compound & space group & case & theory & migration barrier for vacancy-mediated F diffusion [eV] \\
\hline
Pb2HgCdF8 & P4/mmm & ion: F, by: vacancy, directions: 1 & r²SCAN (on a learned potential's structures, which DFT didn't relax again where its forces were small, with any size correction from that potential's own relaxations) & 0.01 \\